DFT results

Crystal & Case & Method & Remark & Standard deviation of the formation energy over sites, charge state 0 [eV] \\
\hline
amorphous InGaZnO$_{4}$ with an O vacancy, quenched at a rate of 3 K/ps & electron chemical potential at the CBM, ½O$_{2}$ as the reservoir & DFT (r2SCAN) & a learned potential made the glass; not checked against measurements; some of its traps are shallow in r2SCAN, and may ionise in a larger cell & 0.39 \\